Ag4 Ba2 Cd5 (001) (No. 69) by RPA, on RPBE's structures (remark: relaxed again to a volume 9% larger than its try's) → CO adsorption energy E_ads calculated within the random-phase approximation (RPA) -0.17 eV